Computed values

Crystal & Case & Functional & Remark & ΔE_rxn (separated reactants → adsorbed products) [eV] \\
\hline
amorphous HfO2 with 6.7 OH per nm² & reaction Hf(NMe2)4 → HfC8H24N4(H)* (in which the surface's O-H bond parts, with what it took from the surface in brackets; Hf(NMe2)4 = tetrakis(dimethylamido)hafnium) at a full inhibitor layer of butyl(dimethylamino)dimethylsilane (bound by SiMe2(nBu)(NMe2) + H* → SiC6H15* + C2H7N; 2.5 per nm²), 1.19 nm² cell & ωB97M-V//r²SCAN+rVV10 & not checked against measurements; a product has no bond to the surface, and might desorb; one patch of a glass that a learned potential made & -0.19 \\